Relaxed structures from a DFT study of the etch step *Ga + *OH + HI(g) → *Ga-I + H2O(g) (HI turning OH into H2O) on hydroxylated β-Ga2O3(010), with 5.8 terminal OH and 5.8 bridging OH per nm²

They can include metastable forms, forms that only their symmetry keeps from distorting, and reference structures, such as a clean host or a free molecule. Many lattices were held, and may come from another functional. Learned potentials proposed many of the starting structures, and made any amorphous part.

A slab (48 Ga, 33 H, 1 I and 88 O atoms), relaxed in r2SCAN+rVV10 with the first 64 atoms held:
170
Lattice="11.595 0 0 -2.9132 11.8541 0 0 0 27.5" pbc="T T F"
H 0.086 2.013 6
H 5.876 2.017 6.003
H 3.481 5.823 6.08
H 9.279 5.826 6.08
H 0.776 6.104 6.14
H 6.575 6.106 6.142
H 3.143 9.469 6.338
H 8.938 9.467 6.337
O 2.661 6.245 6.365
O 8.458 6.245 6.366
O -0.102 5.953 6.536
O 5.697 5.956 6.537
O 2.764 10.25 6.752
O 8.56 10.249 6.751
O -0.211 1.915 6.909
O 5.583 1.913 6.912
H -0.789 7.461 7.334
H 5.008 7.463 7.335
H 4.661 0.448 7.402
H 10.461 0.448 7.402
H -1.98 11.414 7.382
H 3.818 11.414 7.382
H 4.384 3.201 7.571
H 10.173 3.206 7.567
Ga 0.117 4.928 8.009
Ga 5.914 4.929 8.009
Ga 2.827 6.977 7.999
Ga 8.624 6.977 8
O 1.466 0.061 8.066
O 7.263 0.061 8.067
O -1.32 7.886 8.054
O 4.477 7.888 8.054
O 1.3 11.826 8.139
O 7.098 11.827 8.137
O 1.547 3.789 8.156
O 7.344 3.789 8.156
O 4.306 3.982 8.152
O 10.102 3.982 8.155
O 1.374 8.075 8.207
O 7.172 8.075 8.207
Ga 1.709 9.922 8.244
Ga 7.506 9.922 8.243
Ga 1.116 1.959 8.26
Ga 6.912 1.959 8.261
Ga 2.921 4.041 9.534
Ga 8.717 4.042 9.535
Ga 4.236 1.048 9.645
Ga 10.034 1.049 9.644
O 2.686 2.036 9.598
O 8.483 2.036 9.598
O 0.06 5.902 9.586
O 5.857 5.903 9.587
O 2.857 5.961 9.554
O 8.654 5.961 9.555
Ga -0.029 7.827 9.558
Ga 5.768 7.827 9.558
O 0.17 9.835 9.603
O 5.967 9.835 9.604
Ga -1.381 10.825 9.586
Ga 4.416 10.825 9.586
O 2.834 9.941 9.747
O 8.632 9.941 9.747
O 0.026 1.931 9.768
O 5.823 1.93 9.769
O -1.294 7.889 11.045
O 4.503 7.899 11.038
O 1.546 3.849 11.14
O 7.334 3.857 11.141
O 4.141 3.976 11.082
O 9.943 3.978 11.061
Ga -0.032 4.837 11.081
Ga 5.749 4.846 11.091
Ga 2.899 7.01 11.062
Ga 8.694 7.01 11.069
O 1.325 8.008 11.141
O 7.124 8.022 11.139
O 4.284 0.04 11.194
O 10.066 0.06 11.202
Ga 1.329 1.88 11.226
Ga 7.115 1.879 11.233
Ga 1.554 9.985 11.223
Ga 7.35 10.007 11.219
O -1.397 11.818 11.158
O 4.387 11.82 11.165
Ga 2.984 4.039 12.636
Ga 8.764 4.057 12.577
O 0.039 5.892 12.601
O 5.829 5.913 12.603
O 2.81 5.96 12.572
O 8.593 5.972 12.591
Ga -0.125 7.808 12.573
Ga 5.681 7.834 12.551
Ga 4.355 1.05 12.748
Ga 10.142 1.085 12.75
O 2.784 2.053 12.662
O 8.554 2.078 12.679
O 0.106 9.784 12.656
O 5.898 9.817 12.664
Ga -1.461 10.807 12.711
Ga 4.317 10.814 12.723
O 0.169 1.939 12.754
O 5.952 1.953 12.762
O 2.725 9.896 12.758
O 8.513 9.942 12.753
O 10.035 4.037 14.04
O -1.413 7.851 14.03
O 4.375 7.871 14.017
O 4.205 4.109 14.144
Ga 0.062 4.846 14.115
Ga 2.812 6.944 14.103
Ga 8.59 6.97 14.134
O 7.043 7.98 14.15
O 1.625 3.893 14.184
O 7.387 3.944 14.221
Ga 5.824 4.929 14.158
O 1.25 7.93 14.196
Ga 7.268 10.004 14.249
O 10.072 0.071 14.29
Ga 1.442 1.891 14.255
Ga 7.201 1.917 14.281
Ga 1.466 9.923 14.255
O -1.411 11.817 14.258
O 1.406 11.832 14.252
O 4.363 11.836 14.272
Ga 5.543 7.897 15.471
O 2.861 2.086 15.567
O 8.584 2.179 15.645
Ga 8.944 4.033 15.566
Ga -0.329 7.854 15.556
O 0.062 9.689 15.608
O 5.857 9.714 15.629
O 5.853 1.937 15.688
O 0.074 2.006 15.654
O 0.134 5.932 15.67
O 2.78 5.973 15.728
O 8.585 5.951 15.691
O 5.84 6.053 15.684
Ga 4.263 0.964 15.828
Ga 3.152 3.951 15.771
O 2.79 9.879 15.842
O 8.55 9.914 15.765
Ga -1.384 10.819 15.823
Ga 4.432 10.872 15.848
Ga 10.048 1.095 15.865
H 1.83 5.969 16.009
H 5.714 2.776 16.195
H 0.358 2.514 16.439
H -0.37 5.424 16.38
H 5.426 5.446 16.384
H 9.13 6.443 16.376
H 2.237 10.389 16.515
H 8.026 10.369 16.477
O 4.795 4.081 16.811
H 3.66 7.025 16.798
H 3.559 8.582 16.776
O 10.201 4.167 16.929
O -1.381 7.523 17.045
O 4.193 7.844 16.974
O 10.299 0.005 17.292
O 1.587 11.747 17.276
H -1.737 8.311 17.469
O -1.153 11.524 17.463
O 4.633 11.611 17.472
H 4.554 4.004 17.744
H 0.709 11.605 17.682
H 6.521 11.722 17.722
H 0.986 0.149 17.785
H 6.736 0.192 17.767
H 9.914 4.287 17.838
I 1.771 3.928 18.148

A slab (48 Ga, 33 H, 1 I and 88 O atoms), relaxed in r2SCAN+rVV10 with the first 64 atoms held:
170
Lattice="11.595 0 0 -2.9132 11.8541 0 0 0 27.5" pbc="T T F"
H 0.086 2.013 6
H 5.876 2.017 6.003
H 3.481 5.823 6.08
H 9.279 5.826 6.08
H 0.776 6.104 6.14
H 6.575 6.106 6.142
H 3.143 9.469 6.338
H 8.938 9.467 6.337
O 2.661 6.245 6.365
O 8.458 6.245 6.366
O -0.102 5.953 6.536
O 5.697 5.956 6.537
O 2.764 10.25 6.752
O 8.56 10.249 6.751
O -0.211 1.915 6.909
O 5.583 1.913 6.912
H -0.789 7.461 7.334
H 5.008 7.463 7.335
H 4.661 0.448 7.402
H 10.461 0.448 7.402
H -1.98 11.414 7.382
H 3.818 11.414 7.382
H 4.384 3.201 7.571
H 10.173 3.206 7.567
Ga 0.117 4.928 8.009
Ga 5.914 4.929 8.009
Ga 2.827 6.977 7.999
Ga 8.624 6.977 8
O 1.466 0.061 8.066
O 7.263 0.061 8.067
O -1.32 7.886 8.054
O 4.477 7.888 8.054
O 1.3 11.826 8.139
O 7.098 11.827 8.137
O 1.547 3.789 8.156
O 7.344 3.789 8.156
O 4.306 3.982 8.152
O 10.102 3.982 8.155
O 1.374 8.075 8.207
O 7.172 8.075 8.207
Ga 1.709 9.922 8.244
Ga 7.506 9.922 8.243
Ga 1.116 1.959 8.26
Ga 6.912 1.959 8.261
Ga 2.921 4.041 9.534
Ga 8.717 4.042 9.535
Ga 4.236 1.048 9.645
Ga 10.034 1.049 9.644
O 2.686 2.036 9.598
O 8.483 2.036 9.598
O 0.06 5.902 9.586
O 5.857 5.903 9.587
O 2.857 5.961 9.554
O 8.654 5.961 9.555
Ga -0.029 7.827 9.558
Ga 5.768 7.827 9.558
O 0.17 9.835 9.603
O 5.967 9.835 9.604
Ga -1.381 10.825 9.586
Ga 4.416 10.825 9.586
O 2.834 9.941 9.747
O 8.632 9.941 9.747
O 0.026 1.931 9.768
O 5.823 1.93 9.769
O 4.503 7.89 11.046
O 1.547 3.85 11.135
O 7.338 3.855 11.14
O 4.15 3.974 11.058
O 9.943 3.969 11.058
Ga -0.038 4.835 11.073
Ga 5.758 4.845 11.086
Ga 2.892 7.008 11.073
Ga 8.701 7.003 11.083
O -1.289 7.886 11.06
O 1.322 8.012 11.145
O 7.126 8.014 11.142
O 4.273 0.046 11.198
O 10.07 0.052 11.196
Ga 1.33 1.873 11.226
Ga 7.117 1.875 11.229
Ga 1.548 9.986 11.217
Ga 7.349 9.996 11.215
O -1.404 11.816 11.162
O 4.398 11.818 11.164
Ga 2.98 4.043 12.577
Ga 8.771 4.052 12.578
O 0.048 5.889 12.583
O 5.852 5.913 12.596
O 2.827 5.965 12.596
O 8.62 5.969 12.613
Ga -0.133 7.81 12.612
Ga 5.681 7.825 12.561
Ga 10.14 1.089 12.732
O 0.166 1.94 12.749
O 2.773 2.058 12.674
O 8.551 2.072 12.677
O 0.093 9.8 12.66
O 5.894 9.801 12.657
O 2.709 9.927 12.75
Ga -1.475 10.816 12.723
Ga 4.316 10.814 12.721
Ga 4.345 1.05 12.76
O 5.953 1.932 12.753
O 8.513 9.924 12.75
O 4.281 4.042 14.033
O 10.067 3.995 14.03
Ga 0.068 4.881 14.106
Ga 5.865 4.939 14.148
Ga 2.8 6.98 14.133
O -1.369 7.831 14.102
O 4.406 7.839 14.053
O 1.625 3.885 14.179
O 7.405 3.927 14.2
Ga 8.642 6.953 14.177
O 1.233 7.929 14.172
O 7.068 7.939 14.184
Ga 1.417 9.946 14.235
Ga 7.266 9.985 14.234
O 4.269 0.02 14.292
O 10.053 0.054 14.252
Ga 1.401 1.886 14.274
Ga 7.176 1.919 14.274
O -1.444 11.823 14.278
O 4.343 11.838 14.283
Ga 3.193 3.959 15.537
Ga 5.581 7.879 15.499
Ga 8.983 3.996 15.554
O 0.048 9.701 15.613
O 5.855 9.726 15.563
O 2.802 9.752 15.625
O 0.011 1.962 15.677
O 5.792 1.977 15.654
O 2.773 2.137 15.661
O 8.541 2.162 15.672
O 0.097 5.905 15.656
O 2.876 5.879 15.651
O 8.578 5.865 15.707
O 5.801 5.997 15.713
Ga -0.246 7.835 15.685
Ga 9.987 1.031 15.832
O 8.518 9.933 15.764
Ga -1.404 10.797 15.84
Ga 4.359 10.79 15.8
Ga 4.204 0.986 15.889
H -0.049 2.739 16.266
H 5.771 2.726 16.276
H -0.38 5.407 16.371
H 5.284 5.481 16.394
H 2.326 6.225 16.394
H 9.082 6.422 16.401
H 2.32 9.734 16.474
H 7.98 10.364 16.476
O 10.319 4.027 16.905
O 4.496 4.073 16.914
O -1.577 7.496 16.962
O 7.244 11.83 17.296
O 4.531 0.066 17.4
O 4.873 8.035 17.382
O -1.201 11.566 17.457
H 3.933 7.754 17.596
H -1.784 8.198 17.585
O 4.487 11.192 17.56
H 0.915 0.177 17.738
H 4.915 8.967 17.679
H 6.367 11.657 17.684
H 4.177 4.019 17.82
H 10.029 4.087 17.82
H 0.767 11.661 17.793
H 3.634 11.537 17.875
I 1.642 7.685 18.181

A slab (48 Ga, 33 H, 1 I and 88 O atoms), relaxed in r2SCAN+rVV10 with the first 64 atoms held:
170
Lattice="11.595 0 0 -2.9132 11.8541 0 0 0 27.5" pbc="T T F"
H 0.086 2.013 6
H 5.876 2.017 6.003
H 3.481 5.823 6.08
H 9.279 5.826 6.08
H 0.776 6.104 6.14
H 6.575 6.106 6.142
H 3.143 9.469 6.338
H 8.938 9.467 6.337
O 2.661 6.245 6.365
O 8.458 6.245 6.366
O -0.102 5.953 6.536
O 5.697 5.956 6.537
O 2.764 10.25 6.752
O 8.56 10.249 6.751
O -0.211 1.915 6.909
O 5.583 1.913 6.912
H -0.789 7.461 7.334
H 5.008 7.463 7.335
H 4.661 0.448 7.402
H 10.461 0.448 7.402
H -1.98 11.414 7.382
H 3.818 11.414 7.382
H 4.384 3.201 7.571
H 10.173 3.206 7.567
Ga 0.117 4.928 8.009
Ga 5.914 4.929 8.009
Ga 2.827 6.977 7.999
Ga 8.624 6.977 8
O 1.466 0.061 8.066
O 7.263 0.061 8.067
O -1.32 7.886 8.054
O 4.477 7.888 8.054
O 1.3 11.826 8.139
O 7.098 11.827 8.137
O 1.547 3.789 8.156
O 7.344 3.789 8.156
O 4.306 3.982 8.152
O 10.102 3.982 8.155
O 1.374 8.075 8.207
O 7.172 8.075 8.207
Ga 1.709 9.922 8.244
Ga 7.506 9.922 8.243
Ga 1.116 1.959 8.26
Ga 6.912 1.959 8.261
Ga 2.921 4.041 9.534
Ga 8.717 4.042 9.535
Ga 4.236 1.048 9.645
Ga 10.034 1.049 9.644
O 2.686 2.036 9.598
O 8.483 2.036 9.598
O 0.06 5.902 9.586
O 5.857 5.903 9.587
O 2.857 5.961 9.554
O 8.654 5.961 9.555
Ga -0.029 7.827 9.558
Ga 5.768 7.827 9.558
O 0.17 9.835 9.603
O 5.967 9.835 9.604
Ga -1.381 10.825 9.586
Ga 4.416 10.825 9.586
O 2.834 9.941 9.747
O 8.632 9.941 9.747
O 0.026 1.931 9.768
O 5.823 1.93 9.769
O 1.541 3.854 11.138
O 7.347 3.857 11.15
O 4.148 3.977 11.057
O 9.937 3.979 11.083
Ga -0.045 4.844 11.088
Ga 5.764 4.841 11.084
Ga 2.899 7.006 11.075
Ga 8.7 6.989 11.091
O -1.29 7.882 11.052
O 4.506 7.893 11.051
O 1.324 8.01 11.142
O 7.126 8.004 11.149
O 4.405 11.829 11.145
O 4.276 0.048 11.196
O 10.074 0.038 11.189
Ga 1.326 1.877 11.226
Ga 7.129 1.891 11.22
Ga 1.543 9.989 11.211
Ga 7.356 9.979 11.218
O -1.404 11.819 11.158
Ga 8.797 4.048 12.649
Ga 2.973 4.052 12.577
O 0.023 5.888 12.61
O 5.842 5.899 12.602
O 2.816 5.972 12.601
O 8.615 5.97 12.63
Ga -0.121 7.811 12.588
Ga 5.675 7.812 12.584
Ga 4.354 1.071 12.74
Ga 10.152 1.054 12.733
O 5.967 1.94 12.743
O 2.768 2.06 12.669
O 8.574 2.052 12.669
O 0.106 9.811 12.652
O 5.906 9.791 12.669
O 2.719 9.936 12.743
O 8.524 9.91 12.746
Ga -1.472 10.81 12.712
Ga 4.335 10.8 12.67
O 0.161 1.938 12.752
O 4.263 4.006 14.024
O -1.401 7.903 14.047
O 10.016 3.986 14.145
Ga 0.012 4.871 14.147
Ga 5.87 4.863 14.122
Ga 2.809 6.972 14.147
O 4.395 7.886 14.052
Ga 7.238 1.923 14.234
O 1.61 3.916 14.192
O 7.434 3.897 14.213
Ga 8.633 6.96 14.183
O 1.26 7.972 14.155
O 7.057 7.954 14.214
Ga 1.446 9.961 14.219
O 4.367 11.831 14.217
O 7.174 11.844 14.244
O 4.303 0.041 14.282
Ga 1.411 1.901 14.265
Ga 7.293 9.929 14.254
O -1.419 11.825 14.261
Ga 3.158 4.023 15.541
O 5.847 2.016 15.632
O 2.775 2.163 15.645
O 5.909 5.941 15.637
O 0.139 5.997 15.621
Ga 5.52 7.827 15.568
Ga -0.282 7.868 15.567
O 0.107 9.717 15.627
O 0.082 1.934 15.69
O 8.591 2.036 15.663
O 2.847 5.929 15.692
O 8.729 5.938 15.721
O 5.872 9.707 15.681
Ga 4.409 10.768 15.693
Ga 10.09 0.993 15.799
Ga 4.23 1.091 15.817
Ga 8.925 3.98 15.801
O 2.783 9.873 15.79
O 8.589 9.908 15.776
Ga -1.351 10.822 15.824
H -0.105 2.784 16.188
H 5.903 2.744 16.284
H 5.499 5.44 16.386
H -0.278 5.473 16.355
H 3.412 6.414 16.369
H 9.199 6.46 16.434
H 2.224 10.333 16.461
H 8.053 10.315 16.502
O 10.596 3.992 16.8
O 4.439 4.054 16.897
H 7.496 0.997 16.997
O 4.435 7.523 17.052
O -1.297 7.569 17.092
O 4.62 0.055 17.29
O 7.201 0.084 17.25
O 7.39 11.802 17.28
H 3.947 8.293 17.359
O -1.044 11.615 17.42
H 6.218 0.159 17.5
H -1.647 8.349 17.534
H 1.162 0.373 17.655
H 10.382 3.946 17.741
H 4.182 4.134 17.819
H 0.871 11.735 17.764
H 6.631 11.747 17.869
I 7.576 3.881 18.2

A slab (48 Ga, 33 H, 1 I and 88 O atoms), relaxed in r2SCAN+rVV10 with the first 64 atoms held:
170
Lattice="11.595 0 0 -2.9132 11.8541 0 0 0 27.5" pbc="T T F"
H 0.086 2.013 6
H 5.876 2.017 6.003
H 3.481 5.823 6.08
H 9.279 5.826 6.08
H 0.776 6.104 6.14
H 6.575 6.106 6.142
H 3.143 9.469 6.338
H 8.938 9.467 6.337
O 2.661 6.245 6.365
O 8.458 6.245 6.366
O -0.102 5.953 6.536
O 5.697 5.956 6.537
O 2.764 10.25 6.752
O 8.56 10.249 6.751
O -0.211 1.915 6.909
O 5.583 1.913 6.912
H -0.789 7.461 7.334
H 5.008 7.463 7.335
H 4.661 0.448 7.402
H 10.461 0.448 7.402
H -1.98 11.414 7.382
H 3.818 11.414 7.382
H 4.384 3.201 7.571
H 10.173 3.206 7.567
Ga 0.117 4.928 8.009
Ga 5.914 4.929 8.009
Ga 2.827 6.977 7.999
Ga 8.624 6.977 8
O 1.466 0.061 8.066
O 7.263 0.061 8.067
O -1.32 7.886 8.054
O 4.477 7.888 8.054
O 1.3 11.826 8.139
O 7.098 11.827 8.137
O 1.547 3.789 8.156
O 7.344 3.789 8.156
O 4.306 3.982 8.152
O 10.102 3.982 8.155
O 1.374 8.075 8.207
O 7.172 8.075 8.207
Ga 1.709 9.922 8.244
Ga 7.506 9.922 8.243
Ga 1.116 1.959 8.26
Ga 6.912 1.959 8.261
Ga 2.921 4.041 9.534
Ga 8.717 4.042 9.535
Ga 4.236 1.048 9.645
Ga 10.034 1.049 9.644
O 2.686 2.036 9.598
O 8.483 2.036 9.598
O 0.06 5.902 9.586
O 5.857 5.903 9.587
O 2.857 5.961 9.554
O 8.654 5.961 9.555
Ga -0.029 7.827 9.558
Ga 5.768 7.827 9.558
O 0.17 9.835 9.603
O 5.967 9.835 9.604
Ga -1.381 10.825 9.586
Ga 4.416 10.825 9.586
O 2.834 9.941 9.747
O 8.632 9.941 9.747
O 0.026 1.931 9.768
O 5.823 1.93 9.769
O 4.504 7.892 11.045
O 7.344 3.849 11.143
O 1.546 3.852 11.138
O 4.15 3.97 11.055
O 9.949 3.975 11.059
Ga -0.036 4.847 11.088
Ga 5.762 4.836 11.075
Ga 2.9 7.004 11.078
Ga 8.695 7.001 11.08
O -1.291 7.883 11.051
O 1.328 8.011 11.149
O 7.124 8.012 11.143
O 4.277 0.046 11.196
O 10.077 0.048 11.193
Ga 1.327 1.877 11.223
Ga 7.124 1.873 11.23
Ga 1.555 9.988 11.225
Ga 7.347 9.989 11.217
O -1.403 11.819 11.159
O 4.394 11.815 11.164
Ga 2.987 4.047 12.58
Ga 8.79 4.042 12.588
O 0.046 5.897 12.608
O 5.844 5.902 12.58
O 2.821 5.965 12.604
O 8.617 5.962 12.606
Ga -0.125 7.815 12.588
Ga 5.67 7.821 12.578
Ga 4.358 1.063 12.744
Ga 10.149 1.064 12.739
O 2.774 2.057 12.667
O 8.569 2.057 12.672
O 0.105 9.797 12.664
O 5.894 9.809 12.658
Ga -1.47 10.804 12.709
Ga 4.319 10.815 12.726
O 0.165 1.942 12.757
O 5.973 1.932 12.763
O 2.71 9.93 12.767
O 8.51 9.931 12.752
O 4.289 3.998 14.027
O 10.084 3.984 14.038
O -1.408 7.874 14.044
O 4.378 7.867 14.034
Ga 0.074 4.877 14.142
Ga 5.877 4.891 14.104
Ga 8.601 6.98 14.144
Ga 1.428 1.905 14.244
O 1.651 3.914 14.18
O 7.438 3.907 14.203
Ga 2.802 6.957 14.157
O 1.241 7.946 14.207
O 7.033 7.956 14.162
Ga 7.241 9.957 14.239
O 4.279 0.034 14.273
O 10.086 0.033 14.269
Ga 7.227 1.896 14.28
Ga 1.451 9.958 14.264
O -1.418 11.829 14.253
O 4.372 11.826 14.285
Ga 3.202 4.004 15.56
Ga 8.988 4.019 15.571
O 5.905 5.964 15.623
Ga -0.299 7.843 15.57
Ga 5.496 7.851 15.55
O 0.046 9.709 15.634
O 5.855 9.698 15.622
O 0.094 1.991 15.733
O 5.855 1.956 15.694
O 2.787 2.159 15.658
O 8.621 2.158 15.652
O 0.075 5.928 15.676
O 2.854 5.898 15.707
O 8.632 5.932 15.677
Ga 4.233 1.033 15.838
Ga 10.054 1.033 15.834
O 2.743 9.906 15.789
O 8.548 9.875 15.762
Ga -1.407 10.814 15.806
Ga 4.403 10.809 15.843
H 5.765 2.759 16.249
H 5.456 5.448 16.342
H -0.465 5.446 16.367
H 3.396 6.422 16.383
H 9.147 6.405 16.39
H 0.662 1.717 16.479
H 2.202 10.332 16.501
H 7.997 10.288 16.469
O 4.605 4.042 16.853
O 4.407 7.519 17.034
O 10.057 4.309 17.06
O -1.333 7.548 17.085
O 10.267 0.004 17.319
O -1.388 11.796 17.342
O 1.49 11.838 17.309
H 10.474 3.517 17.413
H 3.984 8.298 17.409
H -1.744 8.337 17.451
O 4.61 11.546 17.476
H 0.617 11.706 17.713
H 6.465 11.713 17.702
H 6.742 0.186 17.755
H 4.311 4.128 17.766
H -2.266 11.757 17.758
H 0.754 5.338 18.544
I 1.52 3.927 18.745

A slab (48 Ga, 33 H, 1 I and 88 O atoms), relaxed in r2SCAN+rVV10 with the first 64 atoms held:
170
Lattice="11.595 0 0 -2.9132 11.8541 0 0 0 27.5" pbc="T T F"
H 0.086 2.013 6
H 5.876 2.017 6.003
H 3.481 5.823 6.08
H 9.279 5.826 6.08
H 0.776 6.104 6.14
H 6.575 6.106 6.142
H 3.143 9.469 6.338
H 8.938 9.467 6.337
O 2.661 6.245 6.365
O 8.458 6.245 6.366
O -0.102 5.953 6.536
O 5.697 5.956 6.537
O 2.764 10.25 6.752
O 8.56 10.249 6.751
O -0.211 1.915 6.909
O 5.583 1.913 6.912
H -0.789 7.461 7.334
H 5.008 7.463 7.335
H 4.661 0.448 7.402
H 10.461 0.448 7.402
H -1.98 11.414 7.382
H 3.818 11.414 7.382
H 4.384 3.201 7.571
H 10.173 3.206 7.567
Ga 0.117 4.928 8.009
Ga 5.914 4.929 8.009
Ga 2.827 6.977 7.999
Ga 8.624 6.977 8
O 1.466 0.061 8.066
O 7.263 0.061 8.067
O -1.32 7.886 8.054
O 4.477 7.888 8.054
O 1.3 11.826 8.139
O 7.098 11.827 8.137
O 1.547 3.789 8.156
O 7.344 3.789 8.156
O 4.306 3.982 8.152
O 10.102 3.982 8.155
O 1.374 8.075 8.207
O 7.172 8.075 8.207
Ga 1.709 9.922 8.244
Ga 7.506 9.922 8.243
Ga 1.116 1.959 8.26
Ga 6.912 1.959 8.261
Ga 2.921 4.041 9.534
Ga 8.717 4.042 9.535
Ga 4.236 1.048 9.645
Ga 10.034 1.049 9.644
O 2.686 2.036 9.598
O 8.483 2.036 9.598
O 0.06 5.902 9.586
O 5.857 5.903 9.587
O 2.857 5.961 9.554
O 8.654 5.961 9.555
Ga -0.029 7.827 9.558
Ga 5.768 7.827 9.558
O 0.17 9.835 9.603
O 5.967 9.835 9.604
Ga -1.381 10.825 9.586
Ga 4.416 10.825 9.586
O 2.834 9.941 9.747
O 8.632 9.941 9.747
O 0.026 1.931 9.768
O 5.823 1.93 9.769
O -1.292 7.886 11.048
O 1.552 3.85 11.146
O 7.336 3.857 11.142
O 4.148 3.974 11.078
O 9.944 3.975 11.057
Ga -0.03 4.833 11.077
Ga 5.754 4.851 11.089
Ga 2.903 6.992 11.085
Ga 8.697 7.005 11.078
O 4.508 7.885 11.051
O 1.327 7.998 11.139
O 7.125 8.015 11.145
O 4.283 0.041 11.192
O 10.071 0.055 11.197
Ga 1.331 1.879 11.224
Ga 7.118 1.881 11.225
Ga 1.55 9.978 11.213
Ga 7.352 9.997 11.221
O -1.396 11.817 11.159
O 4.387 11.825 11.156
Ga 3.001 4.037 12.63
Ga 8.773 4.057 12.576
O 0.039 5.881 12.596
O 5.824 5.9 12.609
O 2.829 5.957 12.615
O 8.598 5.971 12.607
Ga -0.121 7.799 12.579
Ga 5.683 7.83 12.582
O 0.107 9.786 12.649
Ga 4.352 1.05 12.741
Ga 10.152 1.077 12.743
O 2.779 2.051 12.661
O 8.561 2.066 12.66
O 5.905 9.819 12.656
O 2.722 9.901 12.738
Ga -1.463 10.799 12.708
Ga 4.32 10.802 12.699
O 0.177 1.935 12.758
O 5.949 1.958 12.767
O 8.512 9.942 12.755
O 10.051 3.991 14.031
O -1.408 7.86 14.035
O 4.396 7.906 14.037
Ga 0.054 4.859 14.122
Ga 5.816 4.882 14.138
Ga 7.227 1.908 14.235
O 1.625 3.896 14.204
O 7.397 3.913 14.204
O 4.226 4.006 14.153
Ga 2.832 6.968 14.154
Ga 8.592 6.981 14.151
O 1.249 7.923 14.17
O 7.046 7.994 14.174
Ga 1.456 9.916 14.228
O 1.408 11.842 14.249
O 4.367 11.832 14.239
O 10.084 0.067 14.283
Ga 1.447 1.87 14.254
Ga 7.258 9.995 14.252
O -1.403 11.803 14.262
Ga 5.516 7.897 15.55
O 2.876 2.096 15.569
O 8.567 2.153 15.631
Ga 8.958 4.017 15.557
O 0.106 5.933 15.637
O 5.952 6.016 15.612
Ga -0.291 7.83 15.557
O 0.068 9.681 15.608
O 5.857 9.746 15.643
O 0.087 1.968 15.667
Ga 3.011 4.004 15.699
O 2.955 5.947 15.699
O 8.637 5.93 15.691
Ga 4.251 0.945 15.83
O 5.915 1.911 15.83
O 2.767 9.843 15.756
O 8.54 9.917 15.777
Ga -1.385 10.794 15.824
Ga 4.383 10.816 15.787
Ga 10.043 1.087 15.852
H 0.321 2.529 16.432
H -0.312 5.445 16.388
H 5.588 5.586 16.404
H 9.186 6.427 16.373
H 3.429 6.467 16.415
H 6.504 1.428 16.475
H 2.205 10.242 16.465
H 8.009 10.347 16.492
H 5.353 3.187 16.616
O 4.803 3.975 16.923
O 10.181 4.048 16.953
O -1.363 7.519 17.045
O 4.519 7.531 17.083
O 7.253 0.024 17.28
O 10.22 0.019 17.307
O 1.543 11.777 17.319
H -1.735 8.304 17.46
H 4.138 8.285 17.54
O -1.157 11.517 17.461
H 0.646 11.642 17.691
H 6.447 11.769 17.741
H 1.02 0.212 17.757
H 4.435 3.793 17.807
H 9.866 4.25 17.839
H 3.509 11.72 17.759
I 1.801 3.924 18.135
